Computed values

| Compound | Space group | Case | lab value | Method | Result |
|---|---|---|---|---|---|
| CoMoW | Imm2 | - | - | vdW-DF-cx | D(E) averaged from about 0.2 eV below to about 0.2 eV above E_F 1.215 states/eV per atom; mean Fermi velocity ⟨v_F⟩ 2.576 10⁵ m/s |
| AlGa2Hf | P4/mmm | - | - | r2SCAN | D(E) averaged from about 0.2 eV below to about 0.2 eV above E_F 0.403 states/eV per atom; mean Fermi velocity ⟨v_F⟩ 8.129 10⁵ m/s; shear modulus (VRH average) 42.21 GPa; E_Hill 112.3 GPa; single-crystal elastic constant C11 144.2 GPa; single-crystal elastic constant C12 92.50 GPa |
| zirconium triselenide (ZrSe3) | Cmcm | P = 4.5 GPa | - | r2SCAN+D3(BJ) | D(E) averaged from about 0.2 eV below to about 0.2 eV above E_F 0.084 states/eV per atom |
| Rh3ScZr2 | Immm | - | - | BEEF-vdW | D(E) averaged from about 0.2 eV below to about 0.2 eV above E_F 0.624 states/eV per atom |
| Cu2Sb-type manganese aluminum germanide | P4/nmm | - | ordered moment 1.7 μB (Cu2Sb type, for Mn, M(I) site) | r2SCAN | D(E) averaged from about 0.2 eV below to about 0.2 eV above E_F 0.341 states/eV per atom; spin polarisation in the vicinity of the Fermi level 33.92 %; maximum local spin moment 2.278 Bohr magnetons |
| SSb4Se5 | C2/m | -3.6% equibiaxial strain in (001) | - | MS1 | D(E) averaged from about 0.2 eV below to about 0.2 eV above E_F 0.225 states/eV per atom |
| Y6Sc2O | Fm-3m | - | - | r2SCAN | D(E) averaged from about 0.2 eV below to about 0.2 eV above E_F 1.357 states/eV per atom; shear modulus (VRH average) 14.03 GPa; E_Hill 38.52 GPa; single-crystal elastic constant C11 54.27 GPa; single-crystal elastic constant C12 48.76 GPa; single-crystal elastic constant C44 34.67 GPa |
| Co4Ga3Zn | P4/mmm | - | - | PBEsol | D(E) averaged from about 0.2 eV below to about 0.2 eV above E_F 0.376 states/eV per atom; shear modulus (VRH average) 96.97 GPa; E_Hill 250.0 GPa; single-crystal elastic constant C11 280.5 GPa; single-crystal elastic constant C12 158.4 GPa; single-crystal elastic constant C13 154.3 GPa |